## platinum dialuminide (Fm-3m, #225), bromine in an interstitial position, most stable configuration, Br on the site of a displaced Pt atom, 8 Al and 1 Pt neighboring Br, host Pt left off lattice positions
DFT (r2SCAN) results
q_Bader(Br): -1.07 e
volume of the Br atom's Bader basin: 28.2 Å3